Compound; Case; Theory; Remark; ¹⁴N A-tensor eigenvalue of smallest magnitude [MHz]; Intermediate-magnitude principal value of the ¹⁴N hyperfine tensor [MHz]; ¹⁴N hyperfine A-tensor eigenvalue with the largest absolute value [MHz]; Part of the ¹⁴N hyperfine constant a_iso due to core-electron spin polarization [MHz]
wurtzite aluminum nitride; carbon substitutional on nitrogen neighboring a calcium substitutional on aluminum (CN–CaAl), charge +1, spin 1/2, about Cs symmetry, nucleus: N with 4 Al at 1.87 to 1.90 Å, 5.18 Å from the atom with the most spin; hybrid DFT (HSE06); this charge is never the stable one; -2.34; -2.36; -9.83; 2.54